Calculated properties

| compound | space group | case | experiment | functional | remark | result |
|---|---|---|---|---|---|---|
| K3MnCl5 | I4/mcm | no spin | - | DFT (r2SCAN) | - | cell length a 8.311 Å; unit-cell edge length c 14.23 Å; density 2.362 g/cc; ⟨d_NN⟩ 2.659 Å |
| CaLaCu2Si4 | Amm2 | - | - | r2SCAN+rVV10 | - | average volume per atom 18.0 Å3/atom |
| Hf6GeSi | Pm-3 | - | - | MS-PBEl | - | density of states N(E) averaged over approximately E_F ± 0.2 eV 1.116 states/eV per atom |
| MnPd2Al | I4/mmm | - | MnPd2Al (cubic, Pm-3m): ordered moment 4.4 μB (for Mn, 4.2 K) | DFT (PBEsol) | - | density of states N(E) averaged over approximately E_F ± 0.2 eV 0.369 states/eV per atom; average Fermi velocity 5.189 10⁵ m/s; spin polarization near E_F -18.85 %; max. atomic spin moment m_s 3.639 Bohr magnetons; magnetocrystalline anisotropy energy E_MCA (positive favors an easy axis) -0.071 meV per atom; magnetocrystalline anisotropy constant K (K > 0 for an easy axis) -0.805 MJ/m³ |
| nickel niobate | P4_2/mnm | - | - | DFT (PBEsol) | - | net magnetization 0.22 μ_B/atom |
| HgZn4SeTe4 | Cm | - | - | DFT (PBEsol) | - | average volume per atom 27.9 Å3/atom |
| zirconium titanate | P-42_1m | - | - | TASK | - | hole effective mass (harmonic mean over directions) 2.277 m_e |
| NbVNi4 | Pmmn | - | - | mTASK | - | density of states N(E) averaged over approximately E_F ± 0.4 eV 0.757 states/eV per atom |
| InNbO4 | P2/c | -0.8% uniaxial strain along [100] | - | DFT (r2SCAN) | doubtful | average electron effective mass 1.18 m_e |
| In5AgCu | I4mm | - | - | hybrid DFT (HSE06) | - | theoretical band gap 0.00 eV |
| Sn3Ge7 | I-4m2 | - | - | PET-OMat-S (machine-learned potential) | - | elastic stiffness constant C44 32.06 GPa; ν (Hill average) 0.258; empirical Vickers hardness estimate 4.145 GPa; longitudinal wave speed c_L in a polycrystal 4.024 km/s; polycrystalline shear wave velocity 2.297 km/s; Debye temperature derived from elastic moduli 251.5 K |
| MnPtSe3S | Pm | spins parallel | - | TASK | - | theoretical band gap 0.00 eV |
| Hf2V3Fe | R-3m | - | - | DFT (PBEsol) | - | reflectance at 589 nm 63.53 %; index of refraction n for 193 nm light 1.189 |
| CrAl12 | Im-3 | - | - | PBEsol+DMFT | - | largest long-lived d-shell local moment in the paramagnetic state 0.325 Bohr magnetons; largest instantaneous d-electron local moment 1.979 Bohr magnetons; m*/m_band 1.086 |
| BaCo2Ge | P6_3/mmc | - | - | PBEsol+SOC | - | density of states N(E) averaged over approximately E_F ± 0.2 eV 1.329 states/eV per atom; max. atomic spin moment m_s 1.149 Bohr magnetons; maximum absolute local orbital moment 0.048 Bohr magnetons |
| calcium metaborate | Cccm | - | - | SCAN | - | median of the optical transition energies 14.09 eV |
| xenon | Im-3m | - | Xe (solid): band gap 9.3 eV (solid, at zero pressure) | SCAN | - | theoretical band gap 6.88 eV |
| Co3AuAl4 | P3m1 | - | - | DFT (r2SCAN) | - | density of states N(E) averaged over approximately E_F ± 0.2 eV 0.479 states/eV per atom; spin polarization near E_F -37.54 %; max. atomic spin moment m_s 1.829 Bohr magnetons |
| ScZr4TiGe4 | P4/m | - | - | PET-OMat-S (machine-learned potential) | - | ΔH_f -0.79 eV/atom |
| CdHg3Zn4Se8 | P3m1 | -1.6% biaxial strain in the (10-10) plane | - | DFT (r2SCAN) | - | ΔE vs. the undeformed cell 3.677 meV per atom; average of the two in-plane principal stresses (tension taken as positive) -1.421 GPa |
| PbGa2 | I4/mmm | - | - | DFT (PBEsol) | - | average volume per atom 22.2 Å3/atom |
| Sc4GaC2Bi | P-6m2 | - | - | DFT (PBEsol) | - | average volume per atom 17.6 Å3/atom |
| La3Pt3InGaSn | Pm | -1.5% biaxial strain in the (100) plane | - | hybrid DFT (HSE06) | - | average volume per atom 22.7 Å3/atom |
| FePt4Ni4 | I4/mmm | - | - | DFT (PBEsol) | - | cell length a 7.825 Å; unit-cell edge length c 3.725 Å; density 15.59 g/cc; ⟨d_NN⟩ 2.514 Å; smallest first-neighbour distance of nickel 2.521 Å; first-shell Ni bond distance (max.) 2.709 Å |